First-principles data

crystal	space group	theory	calculated minimum direct energy gap [eV]
CaBeS4	P21/c, monoclinic	DFT (PBEsol)	2.135